Simulation summary

| compound | symmetry | case | functional | remark | energy of formation [eV per atom] |
|---|---|---|---|---|---|
| Co$_3$AgNi$_4$ | P4/mmm | - | r2SCAN | - | 0.1 |
| W$_3$MnSe$_8$ | R-3m | - | rev-vdW-DF2 | - | -0.3 |
| MgPbSnS$_3$ | P3m1 | - | LDA | - | -0.9 |
| NiPdSe$_2$ | Pnnm | - | HSE06 | doubtful: it includes the strain energy of another functional's geometry | -0.3 |
| Pd$_2$AsTe$_3$ | P-3m1 | - | rev-vdW-DF2 | doubtful: it includes the strain energy of another functional's geometry | -0.2 |
| CdPbAs$_2$ | I-42d | - | PET-MAD-S 1.6 (machine-learned potential) | - | -0.1 |
| In3Ga4NAs6 | Cm | - | r2SCAN | - | -0.3 |
| Y$_3$Ni$_4$Zn$_2$ | C2/m | - | MACE-MPA-0 (machine-learned potential) | - | -0.3 |
| SiH$_3$F | P2$_1$/c | - | r2SCAN+D3(BJ) | - | -0.8 |
| C4H12F4O2Te2Sn2 | P-1 | - | rVV10 | - | -0.7 |
| NiAl$_2$ | Fm-3m | - | r2SCAN | - | -0.5 |
| Nb$_2$Ni | I4/mcm | - | r2SCAN | - | -0.2 |
| La4CoBi2 | Cmmm | - | PBEsol | - | -0.6 |
| TaMoCN | P3m1 | ordered P3m1 structure with 6% unlike-atom pairs | PBEsol | - | -0.6 |
| Ag2CoAu9 | C2/m | - | HSE06 | doubtful: it includes the strain energy of another functional's geometry | 0.0 |
| Ta$_2$Pt | I4/mcm | - | PBEsol | - | -0.4 |
| Ru2NiPdSi2 | P4/mmm | - | RPA@r2SCAN | - | -0.2 |
| SrTi$_2$HfO$_6$ | P-6m2 | - | rMS-RPBEl | doubtful: it includes the strain energy of another functional's geometry | -2.3 |
| LaPd$_2$GeSb | P4/nmm | - | vdW-DF3-opt1 | - | -0.9 |
| NbMn$_8$Fe$_3$ | P3m1 | - | N12 | - | 0.0 |
| RhSi$_2$ | Fm-3m | - | r2SCAN | - | -0.5 |
| InScGe$_2$O$_7$ | C2 | - | MACE-MPA-0+D3(BJ) (machine-learned potential) | - | -2.3 |
| Lu$_2$PN$_2$ | I4/mmm | - | LDA | - | -0.9 |
| GdPt$_3$Ge | P4mm | - | PET-OMat-S (machine-learned potential) | - | -0.9 |